When an O atom (bonded to 2 Ga and 1 Zn at 1.80 to 2.13 Å) in amorphous Ga-Zn-O with Ga:Zn = 5:1 (pristine structure from quench run 4) is calculated with r²SCAN (remark: such values missed their lab check; a learned potential made the glass), the quadrupole coupling C_Q of ¹⁷O is 5.80 MHz and the field-gradient asymmetry η is 0.89. We ran r²SCAN on an O atom (bonded to 3 In at 2.11 to 2.15 Å) in amorphous 3:2:1 indium-gallium-zinc oxide (pristine structure from quench run 3) (remark: such values missed their lab check; a learned potential made the glass) and found that its quadrupole coupling C_Q of ¹⁷O is 5.08 MHz and its field-gradient asymmetry η is 0.09. We ran HSE06 on r²SCAN geometries on an O atom (bonded to 3 In and 1 Zn; 3.75 Å from the defect) at an O vacancy (charge +2; the missing O was bonded to 4 In; nearest metals In at 2.4 Å, In at 2.4 Å, In at 2.7 Å, In at 2.9 Å and Zn at 3.6 Å) in amorphous In-Zn-O with In:Zn = 2:1 (remark: such values missed their lab check; a learned potential made the glass) and found that its quadrupole coupling C_Q of ¹⁷O is 3.39 MHz. When an O atom (bonded to 3 Ga; 3.59 Å from the defect) at an O vacancy holding one H (charge +1; as H on metal; the missing O was bonded to 3 Ga; nearest metals Ga at 1.8 Å, Ga at 2.1 Å, Ga at 2.4 Å, Ga at 3.2 Å and Ga at 3.5 Å) in amorphous Ga2O3 is calculated with HSE06 on r²SCAN geometries (remark: such values missed their lab check; a learned potential made the glass), the quadrupole coupling C_Q of ¹⁷O is 5.85 MHz. We ran LAK on r²SCAN geometries on an O atom (bonded to 1 In and 2 Ga; 3.33 Å from the defect) at an O vacancy with one H 2.6 Å away (charge -1; as H on metal; the missing O was bonded to 1 Ga and 3 Zn; the metals nearest to the vacant site are Ga at 1.5 Å, Zn at 1.7 Å, Zn at 1.8 Å, Zn at 3.0 Å and Ga at 3.3 Å) in amorphous 1:3:2 indium-gallium-zinc oxide (remark: such values missed their lab check; a learned potential made the glass; metals trap two of the electrons, and in HSE06 such forms are almost never as stable as charge +1) and found that its quadrupole coupling C_Q of ¹⁷O is 4.05 MHz. We ran LAK on r²SCAN geometries on an O atom (bonded to 3 In; 2.65 Å from the defect) at an O vacancy holding two H (charge 0; as two H on metals; the missing O was bonded to 3 In and 1 Ga; nearest metals In at 2.1 Å, Ga at 2.2 Å, In at 2.3 Å, In at 2.4 Å and In at 3.3 Å) in amorphous In-Ga-O with In:Ga = 3:1 (remark: such values missed their lab check; a learned potential made the glass) and found that its quadrupole coupling C_Q of ¹⁷O is 4.37 MHz. When an O atom (bonded to 3 In and 1 Zn at 1.99 to 2.37 Å) (the higher in coupling of 2 such) in amorphous In-Zn-O with In:Zn = 5:1 (pristine structure from quench run 6) is calculated with HSE06 on r²SCAN geometries (remark: such values missed their lab check; a learned potential made the glass; the sign means little, as η is near 1), the quadrupole coupling C_Q of ¹⁷O is -3.42 MHz. When an O atom (neighbours Zn at 1.94 Å (which has 4 O), In at 2.14 Å (5 O), In at 2.18 Å (6 O), In at 2.32 Å (4 O); 3.45 Å from the defect) at an O vacancy holding one H (charge -1; as H on metal; the missing O was bonded to 2 In and 2 Zn; nearest metals Zn at 1.5 Å, In at 1.7 Å, Zn at 2.1 Å, In at 2.5 Å and In at 3.5 Å) in amorphous 2:1:3 indium-gallium-zinc oxide is calculated with HSE06 on r²SCAN geometries (remark: such values missed their lab check; a learned potential made the glass; it may ionize in a larger cell; metals trap two of the electrons, and in HSE06 such forms are almost never as stable as charge +1; the sign means little, as η is near 1), the quadrupole coupling C_Q of ¹⁷O is 1.51 MHz and the field-gradient asymmetry η is 0.87. When an O atom (bonded to 3 In and 1 Ga; 3.25 Å from the defect) at an O vacancy (charge 0; the missing O was bonded to 2 In and 2 Ga; nearest metals In at 1.8 Å, Ga at 1.8 Å, In at 2.1 Å, Ga at 2.3 Å and Ga at 3.7 Å) in amorphous In-Ga-O with In:Ga = 2:1 is calculated with LAK on r²SCAN geometries (remark: such values missed their lab check; a learned potential made the glass), the quadrupole coupling C_Q of ¹⁷O is 2.41 MHz. When an O atom (bonded to 2 In and 1 Ga; 3.17 Å from the defect) at interstitial H (charge -1; as a hydroxyl; nearest metals Ga at 2.5 Å, Ga at 2.5 Å, In at 2.6 Å, In at 2.7 Å and In at 2.8 Å) in amorphous 4:1:1 indium-gallium-zinc oxide is calculated with LAK on r²SCAN geometries (remark: such values missed their lab check; a learned potential made the glass; the structure isn't a minimum in HSE06; metals trap two of the electrons, and in HSE06 such forms are almost never as stable as charge +1), the quadrupole coupling C_Q of ¹⁷O is 4.80 MHz. We ran r²SCAN on an O atom (bonded to 2 In and 2 Zn; 3.69 Å from the defect) at an O vacancy with one H 4.3 Å away (charge +1; as H on metal; the missing O was bonded to 2 In and 1 Ga; the metals nearest to the vacant site are Ga at 1.9 Å, In at 2.4 Å, In at 2.9 Å, Zn at 3.3 Å and Zn at 4.0 Å) in InGaZnO4 (amorphous, low density, 4.75 g/cm³) (remark: such values missed their lab check; a learned potential made the glass) and found that its quadrupole coupling C_Q of ¹⁷O is -2.62 MHz and its field-gradient asymmetry η is 0.82. We ran HSE06 on r²SCAN geometries on an O atom (bonded to 2 In and 1 Zn; 2.57 Å from the defect) at interstitial H (charge -1; as H on metal; nearest metals Ga at 1.7 Å, Zn at 1.8 Å, Ga at 2.7 Å, Ga at 3.1 Å and In at 3.2 Å) in amorphous 2:3:1 indium-gallium-zinc oxide (remark: such values missed their lab check; a learned potential made the glass; usually not the lowest form at this charge; the sign means little, as η is near 1) and found that its quadrupole coupling C_Q of ¹⁷O is 2.89 MHz.